{"formula": "acetylacetone (enol) adsorbed on α-quartz SiO2(0001) with 9.7 geminal silanols per nm²", "case": "coverage 0.70 per nm², intact", "xc": "r2SCAN+rVV10", "d_min(H···O) for O-H···O hydrogen bonds donated by the surface [Å]": 1.59, "largest Δd(O-H) on adsorption [Å]": -0.021, "largest Δd(C-O) on adsorption [Å]": 0.014, "largest adsorption-induced change in C-C bond length [Å]": -0.011}
{"formula": "monoclinic indium gallium zinc oxide (InGaZnO4)", "sg": "P2/m", "case": "O self-interstitial (O_i), with its cations ordered, net spin 1 μB at charge +1 and 0 μB at charge 0", "xc": "DD-r2SCAN + one-dimensional multiphonon theory with HSE06 coupling", "remark": "other routes probably dominate; such values missed their lab check badly, and real capture can be far faster", "electron trapping cross-section at 300 K, direct multiphonon mechanism, trap charge +1 before capture [cm²]": 2e-21}